Simulation summary

At the PBEsol (partly with r²SCAN force constants) + T-matrix and Boltzmann transport level, the point defect Fe_i in ZnO (1 × 10^20 defects per cm^3, each with charge +2 and 4 unpaired electrons, no scattering by free carriers, mean over crystal directions) (remark: the same calculation in r2SCAN missed its lab check on dopants that give free carriers; the defect's scattering is probably a little low; leaves out scattering by the defect's spin or reorientation; sensitive to a small gap between the defect's levels) shows a phonon thermal conductivity at 300 K including only the defect's force-constant perturbation and not its mass of 27.0 W m-1 K-1.
According to PBEsol (partly with r²SCAN force constants) + T-matrix and Boltzmann transport, the point defect B_i in ZnInGaO4 [R3m, no. 160] (modeled as ordered, net charge +3 per defect, ignoring phonon scattering by free carriers, mean over all directions) (remark: the same calculation in r2SCAN missed its lab check on dopants that give free carriers; the defect's scattering is probably a little low; rough, as it's largely extrapolated to long waves; the real, disordered material conducts heat much less well) has a κ_ph (T = 300 K, n_def = 1 × 10²¹ cm⁻³) of 5.37 W m-1 K-1.